When SnF<sub>4</sub> (tin(IV) fluoride) (space group I-43m) is calculated with r2SCAN+D3(BJ) (remark: doubtful: two programs disagree under rVV10), the theoretical minimum direct energy gap is 3.275 eV.
When Al1 B1 P1 Sb1 (space group P3m1) ((0001)-plane biaxial strain: +2%) is calculated with hybrid DFT (HSE06), the theoretical minimum direct energy gap is 1.508 eV.
We ran hybrid DFT (HSE06) on In2AlAsSb2 (space group I-4m2) and found that its theoretical minimum direct energy gap is 0.734 eV.
When RbBe3ZnPAs2 (space group Pmm2) is calculated with r2SCANh, the theoretical minimum direct energy gap is 1.222 eV.
When Cd5 Mg1 Te6 (space group P3m1) is calculated with hybrid DFT (HSE06), the theoretical minimum direct energy gap is 1.728 eV.
When ordered Hg<sub>0.75</sub>Zn<sub>0.25</sub>S<sub>0.75</sub>Te<sub>0.25</sub> (space group Pm) is calculated with hybrid DFT (HSE06), the theoretical minimum direct energy gap is 0.555 eV and the orientationally averaged effective hole mass (harmonic average) is 0.177 m_e.
When RaZrO3 (space group Pm-3m) is calculated with hybrid DFT (HSE06), the theoretical minimum direct energy gap is 4.839 eV.
We ran HISS on RbK2F3 (space group Immm) and found that its theoretical minimum direct energy gap is 8.217 eV.